Computed values

According to DFT-LDA, Ge₂PbSe₄Sn in Pm has an orientationally averaged effective hole mass (harmonic average) of 0.329 m0, a Voigt–Reuss–Hill shear modulus of 23.23 GPa, a Hill-averaged Young's modulus of 58.71 GPa, a maximum zone-centre vibrational frequency of the computational cell of 221.5 1/cm, a formation energy referenced to the Pmc21 phases of SnGeSe₂ and PbGeSe₂ of 1.458 meV per atom and a ν (Hill average) of 0.264.
At the rev-vdW-DF2 level, germanane (germanium monohydride) in P3̄m1 shows an orientationally averaged effective hole mass (harmonic average) of 0.094 m0.
At the SCAN level, GeO₄Si in P2₁/c shows an orientationally averaged effective hole mass (harmonic average) of 1.302 m0.
At the GLLB-SC level, a free-standing 2D crystal of thallium fluoride-I in P4/nmm (2-layer slab) shows an orientationally averaged effective hole mass (harmonic average) of 1.128 m0.
At the GLLB-SC level, a free-standing 2D crystal of MoSe₃TeW shows an orientationally averaged effective hole mass (harmonic average) of 0.528 m0.
At the GGA-PBEsol level, AgCl₅Cu₂Li₂ in C2/m shows an orientationally averaged effective hole mass (harmonic average) of 2.564 m0.
According to GGA-PBEsol, Al₂NbO₈Ta in Cmmm has an orientationally averaged effective hole mass (harmonic average) of 1.640 m0 and a formation energy referenced to the Cmmm phases of AlNbO₄ and AlTaO₄ of 0.246 meV per atom.
According to DFT-LDA, Ba₃O₉SnZr₂ in Cmmm (remark: doubtful) has an orientationally averaged effective hole mass (harmonic average) of 1.129 m0.
According to PBE+U, BaO₆SrTiZr in F4̄3m (remark: doubtful) has an orientationally averaged effective hole mass (harmonic average) of 1.236 m0.
According to WC, Br₂CsK in R3̄m has an orientationally averaged effective hole mass (harmonic average) of 1.405 m0.
At the DFT-LDA level, BiCa₄OSb in Cmcm shows an orientationally averaged effective hole mass (harmonic average) of 0.206 m0.
At the GGA-PBE level, Ge₄SSeTe₂ in Cm (remark: doubtful: the gap is so narrow that the bands may be inverted) shows an orientationally averaged effective hole mass (harmonic average) of 0.173 m0.
At the GGA-PBE level, Cs₂I₉RbSn₃ in P3̄m1 shows an orientationally averaged effective hole mass (harmonic average) of 0.046 m0.
According to GGA-PBE, GeMg₄N₈Si₂Sn in P1 has an orientationally averaged effective hole mass (harmonic average) of 1.661 m0.
At the GGA-PBE level, GeO₈Si₂Sn in P1 (remark: doubtful) shows an orientationally averaged effective hole mass (harmonic average) of 3.581 m0.
According to GLLB-SC, BN in Fmm2 has an orientationally averaged effective hole mass (harmonic average) of 1.010 m0.